Calculated properties

[MS2] MgSiO3 [Imm2], starting from the monoclinic Cm structure: enthalpy of formation = -2.76 eV/atom [experimental value: MgSiO3 (enstatite, Pbca): formation enthalpy = -1549 kJ/mol (298 K)]
[DFT-LDA] alpha-Co [P63/mmc]: total magnetic moment per atom = 1.52 μB/atom [experimental value: saturation moment per atom = 1.72 μB (bulk)]
[GGA-PBEsol] Pb2Se2VO8Cl [P21] (remark: doubtful): harmonic average of the effective mass of holes over crystal directions = 5.362 mₑ
[r2SCAN meta-GGA] NiIrTi2Si2 [P21/m], +0.75% uniaxial deformation along [001]: cell volume per atom = 13.8 Å3/atom
[MACE-MPA-0 (machine-learned potential)] InSc5N6 [Cmmm], biaxially strained by -2% in the (001) plane: cell volume per atom = 11.4 Å3/atom
[GGA-PBE] OsCdBa2O6 [Fm-3m]: total magnetic moment per atom = 0.20 μB/atom
[r2SCAN meta-GGA] Bi3AlSc2 [P-6m2]: D(E) averaged from about 0.2 eV below to about 0.2 eV above E_F = 0.286 states/eV per atom
[r2SCAN+rVV10] BiY3O4Se2 [Amm2]: cell volume per atom = 17.6 Å3/atom